EuIrCuZn (R3m)
functional: MACE-MPA-0 (machine-learned potential)
B_0: 69 GPa

In2AgCuS4 (I-4)
functional: PET-OMAD-S (machine-learned potential)
V/N: 22.3 Å³/atom